Simulation summary

Calculations on NbPd7 (space group C2/m) with DFT-r2SCAN yield a magnetic moment of 0.00 μB/atom.
Calculations on Sb2Se3 (space group Pnma) with HSE06+D3 yield a magnetic moment of 0.00 μB/atom.
With r2SCANh, we obtain for Rb2Ti4O9 (rubidium tetratitanate) (space group C2/m, no. 12) a magnetic moment of 0.00 μB/atom.
With r2SCAN+rVV10, we obtain for β-dizirconium oxide phosphate a magnetic moment of 0.00 μB/atom.
Calculations on C2 Co3 O10 Se2 (space group C2/m, no. 12) with r2SCAN+rVV10 yield a magnetic moment of 0.00 μB/atom.
Calculations on Al10 O19 Si2 (space group Pm, no. 6) with r2SCAN+rVV10 yield a magnetic moment of 0.00 μB/atom.
With optB86b-vdW, we obtain for In1 Sb1 Se4 (space group P2/m, no. 10) a magnetic moment of 0.00 μB/atom.
With rev-vdW-DF2, we obtain for In3 Se2 Te2 (space group R-3m, no. 166) a magnetic moment of 0.00 μB/atom.